With hybrid DFT (HSE06), we obtain for Pd4Ag2Cu3 (C2/m) a density of states N(E) averaged over approximately E_F ± 0.4 eV of 0.262 states/eV per atom.
Calculations on a neutral Se vacancy (VSe) (site 5 of 7) in Hf3SnSSe7 (P3m1) (36-atom cell) with rVV10 (remark: doubtful) yield a total spin moment m_s of the cell of 0.140 μ_B and a maximum local spin moment of 0.020 μ_B.
With hybrid DFT (HSE06), we obtain for Co2In3AgCu4 (Amm2) a total magnetic moment per atom of 0.37 μB/atom.
With r²SCAN+SOC, we obtain for a ScTa2Ru(010) slab (Immm) (9.0 Å film) (remark: doubtful: it includes the strain energy of another functional's geometry) a surface energy of 2.19 J/m².
With hybrid DFT (HSE06), we obtain for a Si dopant on a P site (SiP) (site 2 of 3) in Ga7NP3As3 (Cm) (1 in 9) (remark: doubtful: the cells may differ in a second way, such as a distortion that only some of them made, so their differences needn't come from the stated change) a calculated max. energy gap near E_F of 0.609 eV and a calculated energy gap between occupied and unoccupied states of 0.000 eV.
Calculations on the (11-20) surface of CuZnAs (P63mc) (8.2 Å film) with SCAN+rVV10 (remark: doubtful: it includes the strain energy of another functional's geometry) yield a surface energy of 0.91 J/m².
Calculations on Sr substituting for La (site 1 of 2) in CaLa5S8 (I-4) (1 in 10) with hybrid DFT (HSE06) yield a density of states N(E) averaged over approximately E_F ± 0.4 eV of 0.312 states/eV per atom.
Calculations on a Zr2Pt2GaBi(110) slab (I-42d) (6.7 Å film) with HSEsol+SOC yield a calculated band gap of 0.00 eV.
With DFT (r2SCAN), we obtain for the (11-20) surface of SrMnTeO6 (P312) (10.2 Å film) a surface energy of 1.32 J/m².
With DFT (LDA), we obtain for PtTeSe4 (C2/m) an average volume per atom of 22.7 Å³ per atom.
Calculations on a 2D sheet of TaMo2S3Se3 (Cm) (1 layer) with DFT (LDA) yield a calculated band gap of 0.00 eV.
Calculations on a (001) film of TiGe (about 9 Å thick, with Zr for the outermost Ti) with MS1 yield a density of states N(E) averaged over approximately E_F ± 0.2 eV of 0.342 states/eV per atom.